Calculations on the transition state for the gas-phase protolysis reaction Ta(NH₂)I₄ + NH₃ → Ta(NH₂)₂I₃ + HI (singlet path, step 1 of 2) with ωB97X-D3(BJ) yield an interatomic distance R(Ta-I) for the bond cleaved during the reaction of 4.00 Å, a bond order (Mayer) of the Ta–I bond broken on going from reactants to products of 0.20, an interatomic distance R(H-N) for the bond cleaved during the reaction of 1.05 Å, a bond order (Mayer) of the H–N bond broken on going from reactants to products of 0.85, a Ta–N distance (bond formed in the reaction) of 2.26 Å and a Mayer bond order (MBO) of the Ta–N bond created during the reaction of 0.56. With ωB97X-D3(BJ), we obtain for the reactant complex of the gas-phase ligand exchange TaI5 + Al(N(CH3)2)3 → Ta(N(CH3)2)I4 + Al(N(CH3)2)2I (singlet) an interatomic distance R(Ta-I) for the bond cleaved during the reaction of 2.66 Å, a bond order (Mayer) of the Ta–I bond broken on going from reactants to products of 1.14, an interatomic distance R(Al-N) for the bond cleaved during the reaction of 1.79 Å, a bond order (Mayer) of the Al–N bond broken on going from reactants to products of 1.10, a Ta–N distance (bond formed in the reaction) of 4.14 Å and a Mayer bond order (MBO) of the Ta–N bond created during the reaction of 0.02. With ωB97X-D3(BJ), we obtain for the gas-phase protolysis TaBr2I3 + HI → TaBrI4 + HBr a distance between the newly bonded Ta and I atoms in the first product of 2.61 Å, a Mayer bond order of the new Ta-I bond in the first product of 1.26, a Hirshfeld charge of Ta in the first product of 0.36 e, a H-Br bond length in the second product (bond formed by the reaction) of 1.42 Å and a MBO of the newly formed H–Br bond in product 2 of 0.99.